Calculated properties

r2SCAN meta-GGA predicts that the (010) surface of Ga3AlBAs5 [Cm] (5.8 Å film) has an ionization potential (IP) of 5.32 eV. HSE06 hybrid DFT gives a (11-20) film of BaCdOS (about 8 Å thick (on the ordered crystal's own axes), with Sr for the outermost Ba) an ionization potential (IP) of 5.64 eV. HSE06 hybrid DFT predicts that a (010)-oriented CuNbO₃ surface [P1̄, no. 2] (film 9.0 angstroms in thickness) has an ionization potential (IP) of 6.14 eV. DFT (PBEsol) gives a (110)-oriented Tl₂Cu₂GeTe₄ surface [Fmm2, no. 42] (film 12.4 angstroms in thickness) an ionization potential (IP) of 4.86 eV. DFT (PBEsol) predicts that a (110)-oriented RbK₂H₂F surface [I4/mmm, no. 139] (film 11.2 angstroms in thickness) has an ionization potential (IP) of 3.59 eV. DFT (PBEsol) gives a (100)-oriented BeCu₂Br₄ surface [I4̄2m, no. 121] (film 11.2 angstroms in thickness) an ionization potential (IP) of 5.69 eV. TASK predicts that the Se_Br defect (site 2 of 3) in a sheet of AuAlClBr₃ (substituted fraction x = 1/18) (remark: doubtful) has an ionization potential (IP) of 7.06 eV. HSE06 hybrid DFT predicts that a (001)-oriented NaSO₄ surface [P1̄, no. 2] (film 11.5 angstroms in thickness) has an ionization potential (IP) of 8.54 eV. HSE06 hybrid DFT predicts that a (100)-oriented GaMoO₄F surface [P4/nmm, no. 129] (film 6.8 angstroms in thickness) has an ionization potential (IP) of 9.40 eV. DFT (PBEsol) gives a (110)-oriented YMoN₃ surface [P2₁/m, no. 11] (film 11.9 angstroms in thickness) an ionization potential (IP) of 5.52 eV. DFT (PBEsol) gives a (112̄0)-oriented PbSnO₃ surface [R3̄c, no. 167] (film 8.7 angstroms in thickness) an ionization potential (IP) of 5.67 eV. r2SCAN meta-GGA predicts that the (010) surface of AgInZrTe3 [P21/m] (4.1 Å film) has an ionization potential (IP) of 5.59 eV.